First-principles data

Task: estimate the r2SCAN on r2SCAN+rVV10 geometries result for a surface Si atom (bonded to H and 3 Si; 1.5 Å below the adsorbate-free surface's top heavy atom) beside reacted trisilylamine (split into FH8NSi3 (with F from the slab, with no bond to the surface) and H (on Si)) on Si(100)-(2×1), with one F on each dimer atom (coverage 0.85 per nm²) (remark: other products may be lower).
Answer: Si Bader charge (ground state) 0.72 e and QTAIM charge of Si in the presence of the core hole, including the hole's charge -0.71 e

Task: estimate the r2SCAN on r2SCAN+rVV10 geometries result for a surface Si atom (bonded to 3 C, and to C of the adsorbate; 0.1 Å above the adsorbate-free surface's top heavy atom) beside reacted InMe3 (split into CH3In (on C and Si), CH3 (on Si) and CH3 (on C)) on bare 4H-SiC(11-20) (coverage 0.93 per nm²) (remark: other products may be lower).
Answer: Si Bader charge (ground state) 2.76 e and QTAIM charge of Si in the presence of the core hole, including the hole's charge 1.70 e

Task: estimate the r2SCAN on r2SCAN+rVV10 geometries result for a Si atom (bonded to 3 C and N) of intact adsorbed SiMe3(NMe2) on clean (010) surface of β-Ga₂O₃ (coverage 0.73 per nm²) (remark: the surface is metastable, as it has a lower form).
Answer: Si Bader charge (ground state) 2.82 e, QTAIM charge of Si in the presence of the core hole, including the hole's charge 1.98 e and gain in QTAIM electron population of the adsorbate due to the core hole (exaggerates the charge transfer) 0.13

Q: What does r2SCAN on r2SCAN+rVV10 geometries give for a surface Si atom (bonded to 4 Ti and 2 Si, and to Sn of the adsorbate; level with the adsorbate-free surface's top heavy atom) beside intact adsorbed Sn(NMe2)4 on bare TiSi₂ (001) substrate (C54 phase) (coverage 0.64 per nm²) (remark: the thin slab distorts; the surface is metastable, as it has a lower form; partly dissociated, with a bond stretched by over 18%; at best metastable, as a reacted form is lower)?
A: The Si Bader charge (ground state) is -0.61 e and the QTAIM charge of Si in the presence of the core hole, including the hole's charge is -1.09 e.

Task: estimate the r2SCAN on r2SCAN+rVV10 geometries result for a Si atom (in Cl2Si; bonded to 2 Cl, and to 3 Rh of the surface) of reacted SiHCl3 (split into Cl2Si (on Rh), H (on Rh) and Cl (on Rh)) on adsorbate-free Rh(111) (coverage 1.01 per nm²) (remark: other products may be lower).
Answer: Si Bader charge (ground state) 1.99 e, QTAIM charge of Si in the presence of the core hole, including the hole's charge 0.98 e and gain in QTAIM electron population of the adsorbate due to the core hole (exaggerates the charge transfer) 1.59

Q: What does r2SCAN on r2SCAN+rVV10 geometries give for a Si atom (bonded to 2 F, and to O and Ru of the surface) of intact adsorbed SiF2 on Ru(0001)-(2×2) with 0.25 ML of O in hcp sites (coverage 0.99 per nm²) (remark: a bond of the surface opens)?
A: The Si Bader charge (ground state) is 2.52 e, the QTAIM charge of Si in the presence of the core hole, including the hole's charge is 2.26 e and the gain in QTAIM electron population of the adsorbate due to the core hole (exaggerates the charge transfer) is 1.10.

Task: estimate the r2SCAN on r2SCAN+rVV10 geometries result for a surface Si atom (bonded to 3 N, and to C of the adsorbate; 0.3 Å above the adsorbate-free surface's top heavy atom) beside reacted aniline (split into C6H6N (on Si) and H (on N)) on clean (101̄0) surface of β-Si₃N₄ (coverage 0.76 per nm²) (remark: other products may be lower).
Answer: Si Bader charge (ground state) 2.96 e and QTAIM charge of Si in the presence of the core hole, including the hole's charge 2.69 e

Task: estimate the DFT (r2SCAN) result for Si_i in amorphous Ni₅₀Zr₅₀ (relaxed from the largest voids, mean over sites) (remark: a learned potential made the glass).
Answer: QB(Si), relaxed site -0.95 e, VB(Si), relaxed site 17.9 Å³, μ(Si) at the equilibrium site 0 μ_B and first-neighbour distance of the Si atom at its local energy minimum 2.25 Å

Q: What does DFT (r2SCAN) give for P on Si's site next to a vacancy of O in ZrSiO4 (space group I41/amd) (charge +1)?
A: The Bader charge on a single Si atom at 4.6 Å from the defect centre is 3.18 e and the Bader charge on a single O atom at 4.8 Å from the defect centre is -1.46 e.

Q: What does r2SCAN on r2SCAN+rVV10 geometries give for a Si atom (in H5Si2; bonded to 3 H and Si) of reacted Si2H6 (split into H5Si2 (on Hf and O) and H (on Hf)) on bare monoclinic-phase HfO₂ (001) substrate (coverage 0.95 per nm²) (remark: the surface is metastable, as it has a lower form; other products may be lower)?
A: The Si Bader charge (ground state) is 2.31 e, the QTAIM charge of Si in the presence of the core hole, including the hole's charge is 0.84 e and the gain in QTAIM electron population of the adsorbate due to the core hole (exaggerates the charge transfer) is 0.16.

Q: What does r2SCAN on r2SCAN+rVV10 geometries give for a Si atom (in Cl5Si2; bonded to 2 Cl and Si, and to O of the surface) of the adsorbed product of the step O-H* + Si2Cl6 → O-Si(SiCl3)Cl2* + HCl (SiCl3 = trichlorosilyl) on AlN(101̄0) with coadsorbed OH and H, one on each first-layer Al and N atom, respectively (coverage 1.08 per nm²) (remark: the surface is metastable, as it has a lower form; the product may have lower forms)?
A: The Si Bader charge (ground state) is 2.40 e, the QTAIM charge of Si in the presence of the core hole, including the hole's charge is 1.68 e and the gain in QTAIM electron population of the adsorbate due to the core hole (exaggerates the charge transfer) is 0.27.

Q: What does r2SCAN on r2SCAN+rVV10 geometries give for a Si atom (bonded to O and 3 C) of intact adsorbed SiMe3(OMe) on clean c-TaN(100) with a distorted structure (coverage 0.65 per nm²) (remark: the thin slab distorts; the surface is metastable, as it has a lower form; at best metastable, as a reacted form is lower; the hole is probably overscreened in this small cell)?
A: The QTAIM charge of Si in the presence of the core hole, including the hole's charge is 2.11 e and the gain in QTAIM electron population of the adsorbate due to the core hole (exaggerates the charge transfer) is 0.53.